DFT results

amorphous phase of In-Ga-Zn-O with 5:1:6 cation stoichiometry, In atom (neighbours O at 2.09, 2.24, 2.26, 2.31 and 2.36 Å; nearest metal In at 3.26 Å; 2.0 Å from the defect) with the most spin in its sphere at an O vacancy (charge +1; the missing O was bonded to 2 In and 2 Zn; nearest metals In at 2.0 Å, Zn at 2.0 Å, In at 2.5 Å, Zn at 2.7 Å and Zn at 3.1 Å) | r²SCAN (remark: a learned potential made the glass; it may ionize in a larger cell; this form is never the stable one in HSE06) | Ns↑ − Ns↓ in the atom's PAW sphere: 0.095 electrons | p-electron spin moment of the atom within its PAW sphere: 0.043 electrons | d contribution to the atomic spin moment inside the PAW sphere: 0.003 electrons
polar orthorhombic (Pca21) Hf0.5Zr0.5O2 with C on 3.12% of the cation sites, stress-free, one quasi-random Zr16Hf15CO64 cell | r2SCAN+rVV10 (remark: not checked against measurements) | mean optical dielectric constant: 4.82
ruthenium monoaluminide [Pm-3m], Sb_Ru center | LAK + defect scattering theory (remark: not checked against measurements) | residual resistivity per atomic percent in the dilute limit: 8.09 μΩ cm per at.%
O vacancy with added NH near the interface of amorphous Al2O3 on amorphous InGa3Zn2O8, 0.7 Å into the amorphous Al2O3 from interface 1 | HISS (remark: one site in one model; shallow levels aren't counted; includes a wider rearrangement of the stack) | equilibrium charge state for EF = E_VBM of a-InGa3Zn2O8: 2 e | stable charge state at the CBM of amorphous InGa3Zn2O8: 0.00 e
the gas-phase dissociative ionization e⁻ + ZrCl2(NEt2) → ZrCl2 + NEt2⁺ (rearranged) + 2 e⁻ | PBE0-D3(BJ)//ωB97X-D3(BJ) (remark: not checked against measurements) | minimum energy thermochemically required for the reaction at 0 K: 9.17 eV
the gas-phase dissociative ionization e⁻ + SMe → CH3⁺ + S + 2 e⁻, parent molecule: methanethiyl radical | PBE0-D3(BJ)//ωB97X-D3(BJ) (remark: not checked against measurements) | minimum energy thermochemically required for the reaction at 0 K: 13.16 eV
peroxide defect formed by hole self-trapping (charge state +2) in amorphous In-Ga-Zn-O (In:Ga:Zn = 1:3:2), Fermi level at the conduction band minimum, against the perfect film | HSE06 (remark: a learned potential made the glass; not checked against measurements, and a related check on crystals missed) | standard deviation over sites at the top of the valence band of the formation energy (charge +2): 0.33 eV
bare W(110), reaction [C4H11O3P]* + Mo(CO)6 → [C4H11O3P]Mo(CO)5* + CO at a full inhibitor layer of butylphosphonic acid (bound by BuPO3H2 → PC4H10O3* + ½ H2; 5.4 per nm²), 1.48 nm² cell, gas at 10 Pa | transition-state theory on optB88-vdW//r2SCAN+rVV10 (remark: not checked against measurements; from a constrained structure, not a true saddle; the final products' energy is unknown; with estimated vibrations) | log10 of the site-normalised net rate (s⁻¹) at 150 °C, parallel reactions not considered: -59.8 | log10 of the site-normalised net rate (s⁻¹) at 250 °C, parallel reactions not considered: -48.9 | log10 of the site-normalised net rate (s⁻¹) at 350 °C, parallel reactions not considered: -41.4
gas-phase dissociation Hf(OEt)3⁺ → Hf(OEt)2 + OEt⁺ (rearranged) | ωB97M-V//ωB97X-D3(BJ) (remark: not checked against measurements) | dissociation energy at 0 K: 5.20 eV
SiGe (F-43m) at a substitutional P doping level of 2.2×10²⁰ cm⁻³ (Si-site dopant fraction x = 0.926%), ordered alloy, periodic array of neutral dopants, at the undoped r2SCAN lattice, site symmetry -43m | r²SCAN (remark: not checked against measurements) | average distance from P to its nearest neighbors: 2.415 angstrom | shift of P away from its nominal lattice site: 0.00 angstrom | mean undoped-host bond length at the substitution site: 2.402 angstrom
iridium [Fm-3m], Mg solute–vacancy exchange jump into a neighboring Ir site, 2.72 Å jump with fractional vector 0, 0.5, 0.5 | r²SCAN (remark: not checked against measurements) | migration barrier: 0.69 eV
INT2 for In–Sb cleavage by HF in the InSb cluster model InCl2(H2O)-SbH2 in aqueous solution, 3 further explicit waters, etchant at 1 mol/L, a path on which the metal first binds the new group; at this point: with the bond whole and a new group other than water on the metal | B3LYP-D4/C-PCM | In–Sb distance to the leaving group: 2.960 angstrom | In–F distance to the incoming group: 2.099 angstrom | ∠(new ligand–central atom–leaving group): 166 °
CH3CC/NiSi2(111) (Si-terminated) | r2SCAN+rVV10//rev-vdW-DF2 (remark: the same calculation in rev-vdW-DF2 missed its lab check) | formation energy relative to CH4(g) and H2(g): 4.49 eV
Si0.75Ge0.25(001)/SiO2 interface with Si0.75Ge0.25 pseudomorphically strained to Si, Si dangling bond (backed by two Si and one Ge, a model of the Pb1 centre) near the interface, 1.0 Å into the Si0.75Ge0.25 from interface 1, total charge 0, reaction: Si• + H2O → Si-OH + H | RPBE (remark: one path at one site in one model; the released atom ends up bonded, not free; an end point may not be fully relaxed; not checked against measurements) | energy change from the isolated neutral dangling bond and gaseous H2O to the initial state: 0.17 eV | transition-state energy relative to the isolated neutral dangling bond and gas-phase H2O: 2.14 eV | FS energy referenced to the separated reactants, neutral dangling bond and gas-phase H2O: 0.40 eV
clean monoclinic ZrO2(001) surface, surface Zr atom (bonded to 5 O; 0.9 Å below the surface's top heavy atom; one of 4 alike) | HSE06 ΔSCF on r2SCAN+rVV10 geometries (remark: its lab check passed, but had no case like this; the surface is metastable, as it has a lower form; less sure for a transition metal in a compound) | XPS chemical shift of Zr 3d5/2 from the substrate component: -0.03 eV
Si at the coincidence heterointerface formed by Ta-terminated trigonal Ta2N(0001) and Cu(111), one solute atom per 0.72 nm², matched at 13:9 surface cells, rotated by 13.9°, Ta2N strained by -1.2% and -1.2% | PBEsol (remark: the same calculation in r2SCAN missed its lab check; an idealized interface, with no sites tried inside the Ta2N; the conductor would break within itself first) | Rice-Wang embrittlement energy per solute atom, signed negative for embrittlers and positive for cohesion enhancers, solute ending up on the Cu fracture surface: 0.04 eV